First-principles data

ωB97M-V//ωB97X-D3(BJ) gives gaseous V(OH)(OEt)3 (name: triethoxo(hydroxo)vanadium) a V 3d contribution to the orbital occupied by the extra electron at the optimized anion geometry of 71 %, an O 2p contribution to the orbital occupied by the extra electron at the optimized anion geometry of 23 %, a fraction of the relaxed anion's excess-electron orbital outside the occupied free-atom shells of 5 % and an rms radius of the added electron's orbital at the anion equilibrium geometry of 1.3 Å.